First-principles data

[SG4] In3B2AsSb4 (space group R3m, no. 160): formation energy = 0.36 eV/atom